DFT results

Task: estimate the r2SCAN+rVV10 result for the reaction BCl* → B* + Cl* (decomposition of an adsorbed fragment; the group's Cl moves to a surface Si atom that is bonded to its site) bridging neighbouring atoms of two dimers in one row (Si and Si) on Si(001)-(2×1) with no spectator adsorbates around the reaction site (2.36 nm² surface cell) (remark: a state with two lone dangling bonds may have a lower, spin-polarized form; the surface rearranged as it relaxed).
Answer: length of the new Cl-Si bond in the product 2.07 Å

Task: estimate the r2SCAN+rVV10 result for the ligand transfer O* + SOCl2 → O-SOCl* + Cl*, which hands Cl to a top Si atom (originally bonded to 4 O) on amorphous SiO2 with 1.4 free OH per nm² (1.45 nm² surface cell) (remark: one patch of a glass that a learned potential made; the site is in a strained three-membered ring; the surface is metastable, as it has a lower form).
Answer: length of the new Cl-Si bond in the product 2.05 Å and length of the new S-O bond in the product 1.62 Å

Task: estimate the r2SCAN+rVV10 result for the reaction SiH2Cl* → SiH2* + Cl* (decomposition of an adsorbed fragment; the group's Cl moves to a surface Si atom that is three or more bonds from its site, and its Si atom bonds to a surface Ge atom that is two bonds from its site) at the two atoms of one dimer (Si-SiH2Cl and Si-Cl) on otherwise clean Si0.5Ge0.5(001)-2×1, strained to the lattice of Si (−2.0%) (2.36 nm² cell) (remark: a state with two lone dangling bonds may have a lower, spin-polarized form; one random arrangement of the alloy; the reference surface relaxed to a lower form).
Answer: length of the new Cl-Si bond in the product 2.08 Å and length of the new Si-Ge bond in the product 2.46 Å